Pt6Zn5Ge (space group Immm) was studied in r2SCAN meta-GGA, where its mean atoms-in-molecules (AIM) charge on Pt equals -0.69 e, its mean atoms-in-molecules (AIM) charge on Zn equals 0.69 e and its mean atoms-in-molecules (AIM) charge on Ge equals 0.74 e.

Within r2SCAN+rVV10, La6Si2AsTe3 (space group C2/m) is found to have a mean atoms-in-molecules (AIM) charge on La of 1.58 e, a mean atoms-in-molecules (AIM) charge on Si of -1.90 e, a mean atoms-in-molecules (AIM) charge on As of -1.75 e and a mean atoms-in-molecules (AIM) charge on Te of -1.32 e.

RuNiLi4O6 (space group C2) was studied in r2SCAN+U, where its mean atoms-in-molecules (AIM) charge on Li equals 0.90 e, its mean atoms-in-molecules (AIM) charge on Ni equals 1.41 e, its mean atoms-in-molecules (AIM) charge on Ru equals 2.10 e and its mean atoms-in-molecules (AIM) charge on O equals -1.19 e.

PtCs3H5 (space group P4/mbm) was studied in r2SCAN meta-GGA, where its mean atoms-in-molecules (AIM) charge on Cs equals 0.79 e, its mean atoms-in-molecules (AIM) charge on Pt equals -0.22 e and its mean atoms-in-molecules (AIM) charge on H equals -0.43 e.

Within r2SCAN+rVV10, Bi5In5La2 (space group C2/m) is found to have a mean atoms-in-molecules (AIM) charge on La of 1.39 e, a mean atoms-in-molecules (AIM) charge on In of -0.01 e and a mean atoms-in-molecules (AIM) charge on Bi of -0.55 e.

NbTi3C (space group C2/m) was studied in r2SCAN meta-GGA, where its mean atoms-in-molecules (AIM) charge on Ti equals 1.13 e, its mean atoms-in-molecules (AIM) charge on Nb equals -1.22 e and its mean atoms-in-molecules (AIM) charge on C equals -2.18 e.

Within r2SCAN meta-GGA, TiNb2Ga (space group P4/mmm) is found to have a mean atoms-in-molecules (AIM) charge on Ti of 1.07 e, a mean atoms-in-molecules (AIM) charge on Nb of 0.03 e and a mean atoms-in-molecules (AIM) charge on Ga of -1.13 e.

Within r2SCAN meta-GGA, BaCr5S8 (space group C2/m) is found to have a mean atoms-in-molecules (AIM) charge on Ba of 1.51 e, a mean atoms-in-molecules (AIM) charge on Cr of 1.37 e and a mean atoms-in-molecules (AIM) charge on S of -1.05 e.